monoclinic HfO$_2$ (space group P2$_1$/c, No. 14), sulfur-on-oxygen substitution neighboring a fluorine-on-oxygen substitution (S$_{\mathrm{O}}$–F$_{\mathrm{O}}$), charge +1, on the O site with 3 Hf at 2.04 to 2.14 Å, atom: S with 5 Hf at 2.38 to 3.20 Å, 1 F at 2.65 Å and 7 O at 2.72 to 3.02 Å, part of the defect | PBEsol ΔSCF on r2SCAN geometries (remark: such values missed their lab check, which had only other elements) | S 2p XPS chemical shift vs. S on the O site (q = 0): 0.33 eV